Computed values

At the r²SCAN level, trigonal Pb4Zn2Se5Te (#164) shows a formation enthalpy of -0.55 eV atom⁻¹.

At the GGA-PBEsol level, trigonal Cu2TiF6 (#162) shows a V/N of 11.7 A^3/atom.

According to r2SCAN+D3(BJ), monoclinic LiHgBr3 (#12) (+0.5% biaxial strain in the (001) plane) (remark: without LO-TO splitting) has an ω_max(Γ) of 280 cm^-1.

According to r2SCAN-L, orthorhombic Mg2CdZnTe4 (#38) has a theoretical band-gap energy of 1.76 eV.

At the r²SCAN level, ScAlN2 (C2/m) (remark: without LO-TO splitting) shows an ω_max(Γ) of 721 cm^-1.

At the r²SCAN level, orthorhombic YBi3O4Se2 (#38) (+1% biaxial strain in the (001) plane, other dimensions held) shows an energy difference ΔE with respect to the unstrained lattice of 2.829 meV atom⁻¹ and an average of the two in-plane principal stresses (tension taken as positive) of 2.379 GPa.

At the r²SCAN level, tetragonal HgHfPd (#129) shows a formation enthalpy of -0.40 eV atom⁻¹.

According to r²SCAN, monoclinic SnPtO4 (#10) has a formation enthalpy of -1.24 eV atom⁻¹.

At the OFR2 level, monoclinic Ta10PdPt (#12) shows a density of electronic states g(E) within roughly 0.4 eV on either side of the Fermi level of 0.873 states/eV per atom.

According to rVV10, HfZrSe3Te (P3m1) (-2.25% uniaxial strain along [1-100]) (remark: without LO-TO splitting) has an ω_max(Γ) of 241 cm^-1.

According to HSE, Sr2TaNO3 (Cmcm) has a theoretical minimum direct band gap of 1.970 eV.

According to GFN1-xTB (tight binding), monoclinic Ga5P3As2 (#8) has an elastic-constant Debye temperature TD of 337.0 K.